Computed values

Compound & Space group & System & Functional & Remark & Result \\
\hline
Sr8PtBi5 & I-4 & neutral Sr interstitial, 28-atom cell, from the pure elements & DFT-r2SCAN & - & E$_{f}$ -0.24 eV \\
Ti-Ta-In compound Ti$_{6}$TaIn$_{5}$ & Cmmm, #65 & (010) slab, 6.6 Å film & vdW-DF2 & - & density of states N(E) averaged over approximately E$_{F}$ ± 0.2 eV 1.539 states/eV per atom \\
Pb4GeSe5 & I4 & - & SOGGA & doubtful: it includes the strain energy of another functional's geometry & E$_{f}$ -0.42 eV atom⁻¹ \\
cadmium beryllium selenide CdBe$_{2}$Se$_{3}$ & Cc, #9 & - & DFT-PBEsol & - & E$_{f}$ -0.68 eV atom⁻¹ \\
SnGeO$_{3}$ & P2$_{1}$/c, #14 & sheet, 2 layers & DFT-HSE06 & - & m$_{e}$* 0.64 m_e \\
lanthana (La$_{2}$O$_{3}$) & R-3, #148 & Sr replacing La (Sr$_{\mathrm{La}}$) (site 2 of 3), 1 in 12 & WC & doubtful: it includes the strain energy of another functional's geometry & substitutional energy 3.42 eV \\
GdVO4 & I41/amd & Ca substituting for Gd, 1 in 6 & DFT-r2SCAN & - & substitutional energy 4.38 eV \\
Nb-Rh-Co-Ga compound NbRhCoGa & I-4m2, #119 & - & DFT-PBEsol & - & E$_{f}$ -0.47 eV atom⁻¹ \\
lanthanum hafnium oxide La$_{2}$HfO$_{5}$ & Cmcm, #63 & neutral La-on-Hf antisite (La$_{\mathrm{Hf}}$), 48-atom cell, from the pure elements & DFT-r2SCAN & - & E$_{f}$ 3.81 eV \\
Ba-Y-Ru compound BaY$_{3}$Ru & P6$_{3}$/mmc, #194 & (10-10) slab, 13.4 Å film & DFT-HSE06 & - & density of states N(E) averaged over approximately E$_{F}$ ± 0.2 eV 0.962 states/eV per atom \\
Cd$_{7}$S$_{2}$Se$_{3}$Te$_{2}$ & Cm, #8 & Cl replacing Te (Cl$_{\mathrm{Te}}$) (site 1 of 2), 1 in 6 & DFT-r2SCAN & - & cell parameter a 7.558 angstrom; b-axis length 4.362 angstrom; lattice parameter c 25.22 angstrom; average bond length at the dopant site (4 nearest neighbors) 2.820 angstrom; volume change per atom 0.060 % \\
cerium cobalt antimonide CeCoSb$_{2}$ & P4/nmm, #129 & - & DFT-PBEsol & - & net spin moment 0.20 Bohr magnetons per atom \\
SrCaIrAuIn$_{4}$ & P1, #1 & - & r2SCAN+SOC & - & density of states N(E) averaged over approximately E$_{F}$ ± 0.4 eV 0.433 states/eV per atom \\
iridium manganese oxide IrMnO$_{4}$ & I4$_{1}$md, #109 & - & DFT-HSE06 & doubtful: the run may have ended in a false, metastable or unconverged electronic or spin state & computed gap between the highest occupied and lowest unoccupied levels 0.113 eV; maximum site-projected spin moment 2.969 μ_B \\
ordered Mg$_{0.2}$Hg$_{0.8}$O & I4/m, #87 & - & vdW-DF-C09 & - & density of states N(E) averaged over approximately E$_{F}$ ± 0.4 eV 0.236 states/eV per atom \\
yttrium scandium indium nitride YSc$_{2}$In$_{3}$N$_{6}$ & P4/mmm, #123 & neutral vacancy on the N sublattice (V$_{\mathrm{N}}$) (next to 6 In), 48-atom cell & DFT-r2SCAN & - & computed gap between the highest occupied and lowest unoccupied levels 0.000 eV \\